AgAu$_4$Ba$_5$ in P4/mmm
functional: r2SCAN meta-GGA
unscreened Drude plasma frequency ħω_p: 5.01 eV
smallest eigenvalue of the unscreened plasma frequency tensor: 4.86 eV
lowest plasmon energy: 8.95 eV
plasmonic quality factor −ε$_1$/ε$_2$ at 633 nm: 0.07
total solar absorptance of an opaque surface: 48 %
visible transmittance T$_{vis}$ at a film thickness of 10 nm: 51 %

Co$_3$Ir$_5$ in C2/c
functional: r2SCAN meta-GGA
incompressibility: 295 GPa

C$_{20}$H$_{18}$Cr in P2$_1$/c
functional: r²SCAN+rVV10 shifted to the HSE06 gap
static refractive index n(0): 1.88
electronic dielectric constant: 3.52
refractive index at a wavelength of 589 nm: 2.00
long-wavelength refractive-index anisotropy: 0.317
birefringence at 589 nm: 0.470
direct absorption onset at α = 1 μm⁻¹: 2.30 eV

MgSnZr in P4/nmm
functional: r2SCAN meta-GGA
(ρλ)_max (worst transport axis): 31.2 ×10⁻¹⁶ Ω m²

Na4Sc3AsS8 in R-3m
functional: r2SCAN meta-GGA
splitting of the top two valence bands: 0.61 eV

BiPd2F8 in C2/m
functional: r²SCAN+rVV10
size of the spin moment per palladium atom with spin-orbit interaction included: 0.29 Bohr magnetons

Ag$_3$Cl$_8$MnNa$_3$ in R$\bar{3}$m
functional: r²SCAN+U shifted to the HSE06 gap
direct absorption onset at α = 1 μm⁻¹: 5.11 eV
calculated absorption onset relative to the band gap: 0.83 eV
direct absorption onset at α = 10 μm⁻¹: 6.09 eV
589 nm absorption coefficient due to k-conserving transitions: 0.00 per μm
limiting efficiency of a 0.5-micrometre-thick solar cell based on the direct absorption spectrum: 0.0 %

Sc2Pd5Au in Pbam
functional: r2SCAN meta-GGA
DOS at E$_F$ with SOC: 0.22 per eV per atom

BaTa12S16 in Cm
functional: r2SCAN meta-GGA
avg. Bader vol. (Ba): 28.6 Å3
avg. Bader vol. (Ta): 13.4 Å3
avg. Bader vol. (S): 21.6 Å3

SrLa2Pd2 in P4/mbm
functional: r2SCAN meta-GGA
volume: 28 Å^3/atom

BInScZr$_2$ in P4/mmm
functional: r2SCAN meta-GGA
ε$_1$ at 633 nm: 12
imaginary part of the dielectric function at 633 nm: 20

GaLa$_2$Si in Amm2
functional: r2SCAN meta-GGA
remark: metallic, and in good metals electrons carry most of the heat
Pugh's ratio B/G: 1.50
longitudinal speed of sound: 4.42 km s⁻¹
transverse speed of sound: 2.63 km s⁻¹
average sound speed v$_{avg}$: 2.91 km s⁻¹
θ$_D$: 289 K
glass limit of κ$_{lat}$: 0.60 W m⁻¹ K⁻¹